At the r2SCAN level, orthorhombic Sr4ZnO5 [Pca21] shows a theoretical least direct gap of 2.77 eV. At the r2SCAN+rVV10 level, BiMg2Se3F [P4/mmm] shows a theoretical least direct gap of 0.31 eV. At the HSE06+D3 level, N2S3Cl [Pbca] shows a theoretical least direct gap of 1.94 eV, a density of 2.37 g/cm³ and an energy above competing phases of 419 meV/atom. According to HSE06, triclinic Cs2NiFeO4 [P-1] has a theoretical least direct gap of 3.27 eV, a density of 5.02 g/cm³ and an energy above competing phases of 44 meV/atom.